Q: What does r2SCAN+rVV10 give for Sr3Y4S8 (C2/m, No. 12)?
A: The first-neighbor distance r(Y–S) is 2.73 angstrom and the first-neighbor distance r(Sr–S) is 2.85 angstrom.

Q: What does r2SCAN+rVV10 give for GeSb2Te4 (R3m, No. 160)?
A: The electric field gradient Vzz at Ge is -1.63 ×10²¹ V/m², the asymmetry parameter of the electric field gradient at Ge is 0.00, the magnitude of e²qQ/h at the Ge site is 7.73 MHz and the highest Ge NQR frequency is 1.29 MHz.

Task: estimate the r2SCAN shifted to the HSE06 gap result for Sc2SnS4 (Cmcm).
Answer: calculated absorption threshold measured from the band-gap energy 0.69 eV, absorption threshold for vertical transitions at α = 10 μm⁻¹ 2.88 eV, optical absorption coefficient for vertical transitions at a wavelength of 589 nm 4.2 per μm and limiting efficiency of a 0.5-micrometre-thick solar cell based on the direct absorption spectrum 13.9 %

Task: estimate the r2SCAN+rVV10 result for CeYO2I2 (P4mm, No. 99).
Answer: 5d orbital population per Ce atom (occupied states) 1.3, occupied Ce 5d band center relative to the valence band maximum -5.14 eV, 4f orbital population per Ce atom (occupied states) 1.2, occupied Ce 4f band center relative to the valence band maximum -0.51 eV, 4d orbital population per Y atom (occupied states) 1.2 and occupied Y 4d band center relative to the valence band maximum -5.11 eV